First-principles data

GGA-PBEsol run on B₄AlP₃As₂ (Imm2, #44) (remark: without LO-TO splitting) finished: maximum zone-center phonon frequency (no LO-TO splitting) = 751 cm-1
DFT-LDA run on HfNb3O8 (R-3m) finished: DOS within ~0.4 eV of EF = 0.800 states/eV per atom
PET-MAD-S 1.6 (machine-learned potential) run on Cd₃BeSe₄ (R3m, #160) finished: volume per atom = 25.8 Å3/atom
rMS-RPBEl run on Sc₃Pd₂Ga₄ (P-6, #174) finished: DOS within ~0.2 eV of EF = 0.362 states/eV per atom